First-principles data

## Ga<sub>2</sub>Hg<sub>2</sub>Sr (P4/nmm), (110) biaxial strain, ε = -1%
PET-OMat-S (machine-learned potential) results
strain energy per atom: 0.955 meV atom⁻¹
mean in-plane normal stress in the tension-positive convention: -0.605 GPa

## ordered Cd<sub>0.875</sub>Zn<sub>0.125</sub>Se<sub>0.125</sub>Te<sub>0.875</sub> (R3m), (0001) biaxial strain, ε = +1%
r2SCAN meta-GGA results
strain energy per atom: 1.322 meV atom⁻¹
mean in-plane normal stress in the tension-positive convention: 0.735 GPa

## Ag<sub>3</sub>Al<sub>2</sub>Sr (P6/mmm), under uniaxial strain of -1.5% in the [0001] direction
r²SCAN+rVV10 results
remark: doubtful
strain energy per atom: 1.871 meV atom⁻¹

## As<sub>2</sub>NaO<sub>7</sub>Sc (C2), (001) biaxial strain, ε = +2%
DFT (PBEsol) results
strain energy per atom: 3.758 meV atom⁻¹
mean in-plane normal stress in the tension-positive convention: 2.412 GPa

## ordered LaP<sub>0.8</sub>Sb<sub>0.2</sub> (C2/m), under biaxial strain of +1% in the (001) plane, other dimensions fixed
DFT (PBEsol) results
strain energy per atom: 2.902 meV atom⁻¹
mean in-plane normal stress in the tension-positive convention: 1.699 GPa

## Be2Mg3Se2Te3 (R3m), +2% biaxial strain in the (0001) plane, other dimensions held
PET-OMat-S (machine-learned potential) results
strain energy per atom: 6.122 meV atom⁻¹
mean in-plane normal stress in the tension-positive convention: 1.734 GPa

## Ca<sub>2</sub>InLaS<sub>4</sub> (P2/m), (001) biaxial strain, ε = -1.2%
PET-OMat-S (machine-learned potential) results
strain energy per atom: 1.786 meV atom⁻¹
mean in-plane normal stress in the tension-positive convention: -0.912 GPa

## BeCd<sub>3</sub>S<sub>2</sub>Te<sub>2</sub> (Pm), under biaxial strain of +1.5% in the (001) plane, other dimensions fixed
PET-OMat-S (machine-learned potential) results
strain energy per atom: 3.927 meV atom⁻¹
mean in-plane normal stress in the tension-positive convention: 1.477 GPa

## ordered Cd<sub>0.5</sub>Hg<sub>0.5</sub>S<sub>0.75</sub>Se<sub>0.25</sub> (Pm), under biaxial strain of -2.25% in the (010) plane, other dimensions fixed
r2SCAN meta-GGA results
strain energy per atom: 11.77 meV atom⁻¹
mean in-plane normal stress in the tension-positive convention: -3.111 GPa

## Ru<sub>4</sub>Sc<sub>3</sub>V (R-3m), (0001) biaxial strain, ε = -1.5%
PET-OMat-S (machine-learned potential) results
strain energy per atom: 4.761 meV atom⁻¹
mean in-plane normal stress in the tension-positive convention: -3.274 GPa

## Cu<sub>3</sub>MoTi<sub>4</sub> (P4/mmm), uniaxially strained by -2.4% along [100], zero transverse strain
EAM (force field) results
strain energy per atom: 4.412 meV atom⁻¹
longitudinal stress in uniaxial tension (+) or compression (−): -3.957 GPa

## orthorhombic inverse perovskite OSiSr<sub>3</sub>, shear strain of +2.25% between the [100] and [010] directions
MACE-MPA-0+D3(BJ) (machine-learned potential) results
strain energy per atom: 1.448 meV atom⁻¹
stress in shear: 0.831 GPa

## NiO (R-3m), +0.75% uniaxial strain along [1-100]
PET-OMat-S (machine-learned potential) results
strain energy per atom: 0.326 meV atom⁻¹
longitudinal stress in uniaxial tension (+) or compression (−): 1.561 GPa

## La2CoNiCu2Si4 (P4mm), +3% biaxial strain in the (110) plane, other dimensions held
r2SCAN meta-GGA results
strain energy per atom: 23.62 meV atom⁻¹
mean in-plane normal stress in the tension-positive convention: 7.253 GPa

## Co3Pt2Cu (C2/m), -2.25% biaxial strain in the (001) plane
EAM (force field) results
strain energy per atom: 7.488 meV atom⁻¹
mean in-plane normal stress in the tension-positive convention: -4.540 GPa

## NiO<sub>6</sub>SSr (P312), (0001) biaxial strain, ε = +0.5%
PET-OMAD-S (machine-learned potential) results
strain energy per atom: 0.560 meV atom⁻¹
mean in-plane normal stress in the tension-positive convention: 1.576 GPa

## ordered InAs<sub>0.875</sub>Sb<sub>0.125</sub> (P-4m2), (001) biaxial strain, ε = +1.2%
SevenNet-0 (machine-learned potential) results
strain energy per atom: 1.429 meV atom⁻¹
mean in-plane normal stress in the tension-positive convention: 0.617 GPa

## LaMoN3 (P21/m), +2% biaxial strain in the (001) plane, other dimensions held
r2SCAN meta-GGA results
strain energy per atom: 11.69 meV atom⁻¹
mean in-plane normal stress in the tension-positive convention: 5.510 GPa

## BrCsO<sub>6</sub>Pd (P312), under biaxial strain of +2.25% in the (11-20) plane, other dimensions fixed
vdW-DF-cx results
strain energy per atom: 6.231 meV atom⁻¹
mean in-plane normal stress in the tension-positive convention: 2.675 GPa

## C<sub>6</sub>H<sub>18</sub>N<sub>8</sub>O<sub>6</sub>S<sub>2</sub> (P-1), (001) biaxial strain, ε = -3.6%
r²SCAN+D3(BJ) results
strain energy per atom: 2.872 meV atom⁻¹
mean in-plane normal stress in the tension-positive convention: -1.515 GPa

## CdSSeSn (P2/m), (001) biaxial strain, ε = -2.4%
r2SCAN meta-GGA results
strain energy per atom: 8.697 meV atom⁻¹
mean in-plane normal stress in the tension-positive convention: -2.385 GPa

## Cl<sub>4</sub>GaHg (P-1), under uniaxial strain of -1.2% in the [100] direction
r²SCAN+D3(BJ) results
strain energy per atom: 0.344 meV atom⁻¹
longitudinal stress in uniaxial tension (+) or compression (−): -0.234 GPa

## B<sub>4</sub>In<sub>2</sub>PSb<sub>5</sub> (P3m1), (0001) biaxial strain, ε = +1.5%
r²SCAN+rVV10 results
remark: doubtful
strain energy per atom: 5.196 meV atom⁻¹

## Al4SiC4 (P63mc), +2% uniaxial strain along [0001]
r2SCAN meta-GGA results
strain energy per atom: 5.270 meV atom⁻¹
longitudinal stress in uniaxial tension (+) or compression (−): 7.477 GPa